Simulation summary

Within r2SCAN meta-GGA, V_Al-mediated Hf_Al diffusion in theta-Al2O3 (path: the lowest for long-range travel along one line, charge -2) (remark: not checked against measurements) is found to have a migration barrier of 2.55 eV.